Calculations on the reaction O-H* + Ti(OEt)4 → O-Ti(OEt)3* + EtOH (first ligand exchange) on α-cristobalite SiO2(101) at a hydroxyl coverage of 4.9 nm⁻² (one OH per silanol Si) (periodic cell with a 1.63 nm² cross section) with HSE06-D3(BJ)//r2SCAN+rVV10 with a ωB97M-V cluster correction (remark: not checked against measurements) yield a reactant adsorption energy (negative if bound) of -1.50 eV, an energy of the separated products relative to the separated reactants of -1.09 eV, an energy of reaction with all products still adsorbed, relative to the isolated reactants of -1.80 eV and an energy required to desorb the gaseous product of 0.72 eV.